First-principles data

## Ge dangling bond with two Ge and one O back bonds near the Ge(001)/Al2O3 interface, 0.9 Å into the Ge from interface 1, the upper (001) face of Ge against Al2O3, total charge 0, reaction: Ge• + H2 → Ge-H + H
r2SCAN+rVV10 + transition-state theory with a kT/h prefactor results
remark: one path at one site in one model; the released atom ends up bonded, not free; not checked against measurements
log10 k_f (k_f in s⁻¹, ZPE-corrected) at 125 °C: 5.7
log10 k_f (k_f in s⁻¹, ZPE-corrected) at 400 °C: 8.9